orthorhombic CO$_2$ (Pbcn), at 1 GPa; HSE06+D3; effective mass of electrons: 0.71 m0
orthorhombic Au$_2$CaSiSe$_4$ (I222); MS0; ΔE$_f$: -0.67 eV per atom
monoclinic C$_{20}$H$_8$N$_2$S$_4$ (P2$_1$); HSE12; effective mass of electrons: 4.30 m0
cubic Nb$_7$Ge (Pm$\bar{3}$); r²SCAN+rVV10; V/N: 17.6 Å³ per atom
Hf3ZrO8 (Cmmm); HSE06; calculated E$_{gap}$: 5.09 eV
CdI2-type HfTe$_2$, -3.6% biaxial strain in the (0001) plane; r2SCAN; DOS near E$_F$ (about ±0.2 eV): 0.258 states/eV per atom; avg. Fermi velocity v$_F$: 5.311 10⁵ m/s
tetragonal FeCs$_3$O$_4$ (I4/mmm); LAK (remark: doubtful: it includes the strain energy of another functional's geometry); ΔE$_f$: -1.46 eV per atom
tetragonal AlSr$_2$BaO$_4$F (I4/mcm); HSE06; calculated smallest valence-to-conduction band gap at the same k-point: 6.205 eV; hole effective mass (harmonic mean over directions): 1.814 m0